| Formula | Symmetry | System | Functional | Remark | Substitutional energy [eV] |
|---|---|---|---|---|---|
| AgAl5 | P-3m1, no. 164 | lead replacing aluminum (site 1 of 3), 1 in 20 | r2SCAN+rVV10 | - | 1.76 |
| orthorhombic germanium(II) selenide | - | tin replacing selenium, 1 in 16 | r2SCAN meta-GGA | doubtful: it includes the strain energy of another functional's geometry | 2.13 |
| trirutile Bi2MgO6 | - | sulfur replacing oxygen (site 1 of 2), 1 in 24 | r2SCAN+D3(BJ)-ATM | - | 2.95 |
| AZTS | I-42m, no. 121 | platinum replacing silver, 1 in 8 | N12 | doubtful: it includes the strain energy of another functional's geometry | 1.36 |